Calculated properties

As on Si's site next to interstitial H in 4H-SiC (P63mc) (on the quasi-cubic site of Si, net spin 1 μB at charge +1 and 0 μB at charge 0, in a metastable form at charge +1) was studied in DD-r²SCAN + one-dimensional multiphonon theory with HSE06 coupling (remark: one charge is never the lowest (negative U); other routes probably dominate; such values missed their lab check badly, and real capture can be far faster), where its direct multiphonon capture cross-section at 300 K (electron capture at charge +1) equals 9.7e-24 cm². A substitutional Te impurity at the O site in alpha-Al2O3 (net spin 1 μB at charge +3 and 0 μB at charge +2, in a metastable form at charge +3) was studied in r²SCAN + one-dimensional multiphonon theory with HSE06 coupling (remark: one charge is never the lowest (negative U); the repulsion is overstated; depends on where the coupling is taken; such values missed their lab check badly, and real capture can be far faster), where its direct multiphonon capture cross-section at 300 K (hole capture at charge +2) equals 1.4e-20 cm². Within HSE06 + one-dimensional multiphonon theory, C on O's site in hexagonal La2O3 (P-3m1) (net spin 0 μB at charge +4 and 1 μB at charge +3, in a metastable form at charge +3) (remark: it has rearranged away from the named sites; one charge is never the lowest (negative U); an unsure charge correction; from an extrapolated curve; near or past the s-wave limit, so it only shows fast capture; depends on where the coupling is taken; such values missed their lab check badly, and real capture can be far faster) is found to have a direct multiphonon capture cross-section at 300 K (electron capture at charge +4) of 3.1e-14 cm², a direct multiphonon capture cross-section at 150 K (electron capture at charge +4) of 2.8e-14 cm², a direct multiphonon capture cross-section at 450 K (electron capture at charge +4) of 3.8e-14 cm², a direct multiphonon capture coefficient at 300 K (electron capture at charge +4) of 3.6e-07 cm³/s and an activation energy of the capture cross-section near 300 K (electron capture at charge +4) of 0.01 eV. A W interstitial in baddeleyite-type HfO2 (net spin 1 μB at charge -1 and 0 μB at charge -2) was studied in r²SCAN + one-dimensional multiphonon theory with HSE06 coupling (remark: the carrier changes its orbital on the way; such values missed their lab check badly, and real capture can be far faster), where its direct multiphonon capture cross-section at 300 K (electron capture at charge -1) equals 3.3e-18 cm². N on O's site in rutile GeO2 (P42/mnm) (net spin 0 μB at charge +5 and 1 μB at charge +4, in a metastable form at charge +4) was studied in HISS + one-dimensional multiphonon theory with HSE06 coupling (remark: it has rearranged away from the named sites; the same atoms are lower as another defect; an unsure charge correction; from an extrapolated curve; near or past the s-wave limit, so it only shows fast capture; such values missed their lab check badly, and real capture can be far faster), where its direct multiphonon capture cross-section at 300 K (electron capture at charge +5) equals 2.1e-11 cm². Within HSE06 + one-dimensional multiphonon theory, the Al-vacancy pair (Al_Ga–V_O) in beta-Ga2O3 (on the Ga site with 6 O neighbours at a mean 2.00 Å and the O site with 3 Ga neighbours at a mean 1.87 Å, net spin 1 μB at charge +1 and 0 μB at charge 0, in a metastable form at charge +1) (remark: one charge is never the lowest (negative U); the pair isn't bound at some charges; such values missed their lab check badly, and real capture can be far faster) is found to have a direct multiphonon capture cross-section at 300 K (electron capture at charge +1) of 5.3e-14 cm², a direct multiphonon capture cross-section at 150 K (electron capture at charge +1) of 3.6e-14 cm², a direct multiphonon capture coefficient at 300 K (electron capture at charge +1) of 1.2e-06 cm³/s and an activation energy of the capture cross-section near 300 K (electron capture at charge +1) of 0.02 eV. Si on As's site next to a vacancy of Ga in zinc-blende GaAs (F-43m) (net spin 0 μB at charge -2 and 1 μB at charge -3) was studied in r²SCAN + one-dimensional multiphonon theory with HSE06 coupling (remark: the pair isn't bound at some charges; other routes probably dominate; such values missed their lab check badly, and real capture can be far faster), where its direct multiphonon capture cross-section at 300 K (electron capture at charge -2) equals 2.7e-20 cm². Within HSE06 + one-dimensional multiphonon theory, a N interstitial in HfZrO4 (Pc) (net spin 0 μB at charge +3 and 1 μB at charge +2, in a metastable form at charge +2) (remark: the carrier changes its orbital on the way; one vibration describes it poorly; the host also self-traps holes; such values missed their lab check badly, and real capture can be far faster) is found to have a direct multiphonon capture cross-section at 300 K (hole capture at charge +2) of 7.4e-20 cm², a direct multiphonon capture cross-section at 150 K (hole capture at charge +2) of 3.4e-21 cm², a direct multiphonon capture cross-section at 450 K (hole capture at charge +2) of 3.6e-19 cm², a direct multiphonon capture coefficient at 300 K (hole capture at charge +2) of 5.5e-13 cm³/s and an activation energy of the capture cross-section near 300 K (hole capture at charge +2) of 0.11 eV. Within DD-r²SCAN + one-dimensional multiphonon theory with HSE06 coupling, Ir on Ti's site in rutile TiO2 (P42/mnm) (net spin 2 μB at charge +3 and 3 μB at charge +2) (remark: the spin is unsure; depends on the cell's size; the host also self-traps holes; other routes probably dominate; such values missed their lab check badly, and real capture can be far faster) is found to have a direct multiphonon capture cross-section at 300 K (hole capture at charge +2) of 1.5e-20 cm². Se on C's site in C (Fd-3m) (net spin 1 μB at charge +1 and 0 μB at charge 0) was studied in HISS + one-dimensional multiphonon theory with HSE06 coupling (remark: from an extrapolated curve; other routes probably dominate; such values missed their lab check badly, and real capture can be far faster), where its direct multiphonon capture cross-section at 300 K (electron capture at charge +1) equals 3.9e-21 cm². Mg on Sn's site in rutile SnO2 (P42/mnm) (net spin 3 μB at charge +1 and 2 μB at charge 0) was studied in DD-r²SCAN + one-dimensional multiphonon theory with HSE06 coupling (remark: the same atoms are lower as another defect; the spin is unsure; from an extrapolated curve; such values missed their lab check badly, and real capture can be far faster), where its direct multiphonon capture cross-section at 300 K (hole capture at charge 0) equals 1.2e-14 cm². The N-vacancy pair (N_O–V_Zn) in monoclinic InGaZnO4 (P2/m) (with its cations ordered, on the O site with 2 Ga + 2 Zn neighbours at a mean 1.99 Å, net spin 1 μB at charge +2 and 2 μB at charge +1, in a metastable form at charge +2) was studied in r²SCAN + one-dimensional multiphonon theory with HSE06 coupling (remark: the same atoms are lower as another defect; other routes probably dominate; such values missed their lab check badly, and real capture can be far faster), where its direct multiphonon capture cross-section at 300 K (electron capture at charge +2) equals 1e-15 cm². Within HSE06 + one-dimensional multiphonon theory, a substitutional Cd impurity at the Mg site in rock-salt MgO (net spin 1 μB at charge +1 and 0 μB at charge 0) (remark: such values missed their lab check badly, and real capture can be far faster) is found to have a direct multiphonon capture cross-section at 300 K (hole capture at charge 0) of 4.2e-18 cm², a direct multiphonon capture cross-section at 150 K (hole capture at charge 0) of 5e-18 cm², a direct multiphonon capture cross-section at 450 K (hole capture at charge 0) of 4.4e-18 cm², a direct multiphonon capture coefficient at 300 K (hole capture at charge 0) of 3.3e-11 cm³/s and an activation energy of the capture cross-section near 300 K (hole capture at charge 0) of 0.00 eV. A substitutional Ag impurity at the In site in bixbyite In2O3 (on the In site with 6 O neighbours at a mean 2.18 Å, net spin 0 μB at charge +2 and 1 μB at charge +1) was studied in DD-r²SCAN + one-dimensional multiphonon theory with HSE06 coupling (remark: a lower electronic state was found; the host also self-traps holes; the repulsion is overstated; such values missed their lab check badly, and real capture can be far faster), where its direct multiphonon capture cross-section at 300 K (hole capture at charge +1) equals 4e-21 cm². Within HISS + one-dimensional multiphonon theory with HSE06 coupling, the Al self-interstitial in 2H-AlN (net spin 1 μB at charge 0 and 0 μB at charge -1, in a metastable form at charge -1) (remark: depends on where the coupling is taken; such values missed their lab check badly, and real capture can be far faster) is found to have a direct multiphonon capture cross-section at 300 K (electron capture at charge 0) of 7.1e-18 cm². Within HSE06 + one-dimensional multiphonon theory, a H interstitial in 2H-MoS2 (P6_3/mmc) (net spin 0 μB at charge +1 and 1 μB at charge 0) (remark: one vibration describes it poorly; such values missed their lab check badly, and real capture can be far faster) is found to have a direct multiphonon capture cross-section at 300 K (hole capture at charge 0) of 5.5e-15 cm², a direct multiphonon capture cross-section at 150 K (hole capture at charge 0) of 6.7e-15 cm², a direct multiphonon capture cross-section at 450 K (hole capture at charge 0) of 5.4e-15 cm², a direct multiphonon capture coefficient at 300 K (hole capture at charge 0) of 7.7e-08 cm³/s and an activation energy of the capture cross-section near 300 K (hole capture at charge 0) of 0.00 eV.